First-principles data

r²SCAN+rVV10 run on P-3m1 MgO2H2(0001)/P42/mnm TiO2(101) junction finished: work per unit area to separate the interface into two free surfaces = 0.33 J/m^2, shortest nearest-neighbor distance across the interface = 1.87 Å, interfacial dipole = -0.28 eV
r²SCAN+rVV10 run on Pm-3n W(100) on Fm-3m NbN(100) finished: work per unit area to separate the interface into two free surfaces = 3.49 J/m^2, shortest nearest-neighbor distance across the interface = 2.08 Å, V_CPD = 2.26 eV
r²SCAN+rVV10 run on Pnma Ir2Si(100) on Pm-3m YZn(100) finished: work per unit area to separate the interface into two free surfaces = 4.84 J/m^2, shortest nearest-neighbor distance across the interface = 2.69 Å, V_CPD = 1.42 eV
r²SCAN+rVV10 run on Fm-3m HfO2(111)/R-3m KDyS2(0001) junction finished: work per unit area to separate the interface into two free surfaces = 0.21 J/m^2, shortest nearest-neighbor distance across the interface = 2.87 Å, interfacial dipole = 0.83 eV